formula; system; method; remark; result
water-induced Si–Ge bond scission in aqueous Si(GeH3)F2-GeH3 (a molecular model of SiGe); microsolvated by 3 additional waters, in pure water, associative channel; ωB97M-V/SMD//B3LYP-D4; this method missed its lab check; "relative electronic energy of the pre-reactive complex (separated reactants set to zero) -28.1 kJ/mol; E_elec rel. to isolated reactants (TS1, Si-O formation, 2 × H transfer) 3.6 kJ/mol; electronic energy of the first intermediate (adduct) relative to the separated reactants -23.4 kJ/mol; ΔE_elec of the Si–Ge bond-breaking transition state TS2 vs. separated reactants 17.0 kJ/mol; relative electronic energy of the second intermediate (bond cleaved, new group at the center, separated reactants set to zero) 11.1 kJ/mol; third transition-state electronic energy for 2 hydrogen transfers, referenced to infinitely separated reactants 16.5 kJ/mol"
bare Ru(0001); "F atom (in F3S; bonded to S; one of 3 alike) of reacted SF6 (split into F3S (on Ru) and 3 × F (on Ru)), coverage 0.99 per nm²"; PBEsol ΔSCF on r2SCAN+rVV10 geometries; "not checked against measurements; other products may be lower"; F 1s XPS chemical shift referenced to F bonded to S in the free SF6 molecule after addition of the adsorbate-free surface's work function -3.58 eV
α-cristobalite SiO2(101) with a single-silanol density of 4.9 nm⁻²; "band of the bend of OH bonded to Si (the lower in wavenumber of 2 such; one mode per cell) at the reacting site after the step O-HfCl3* + H2O → O-HfCl2(OH)* + HCl (earlier: HfCl4 binds at O-H and loses Cl as HCl), 1.6 nm² surface cell"; PBEsol; "not checked against measurements; the product may have lower forms; less sure, as it couples to atoms that were held"; infrared intensity per cell for polarization perpendicular to the surface 48 km/mol
amorphous form of InGaZnO4; "Zn atom (neighbours O at 1.91, 1.98, 2.08 and 2.24 Å; H at 1.79 Å; nearest metal In at 3.08 Å; 1.79 Å from the defect) at interstitial H (charge -1; as H on metal; nearest metals Zn at 1.8 Å, In at 2.0 Å, Ga at 2.8 Å, Ga at 3.1 Å and In at 3.2 Å)"; LAK ΔSCF on r2SCAN geometries; "not checked against measurements; a learned potential made the glass; usually not the lowest form at this charge; without the cell's charged background, about 0.2 eV higher per unit of positive charge"; XPS chemical shift ΔE_b of the Zn 2p level relative to its mean in the defect-free film -0.31 eV